Computed values

| compound | symmetry | case | theory | result |
|---|---|---|---|---|
| monoclinic InBiSb2S3Te3 | Pm | - | r2SCAN+D3(BJ) | median ħω of optical transitions 2.366 eV |
| Mg2InSbO6 | R3 | - | LAK | median ħω of optical transitions 10.16 eV |
| CaWO4 | I41/a | +2.25% shear strain between [110] and [001] | r2SCAN | median ħω of optical transitions 8.804 eV; total energy per atom referenced to zero strain 0.712 meV/atom; shear stress component 0.771 GPa |
| high-pressure clinoenstatite (magnesium metasilicate) | C2/c | (100) plane strained biaxially by +1% | r2SCAN | median ħω of optical transitions 13.57 eV; total energy per atom referenced to zero strain 1.259 meV/atom; half-trace of the in-plane stress tensor (compression negative) 2.319 GPa |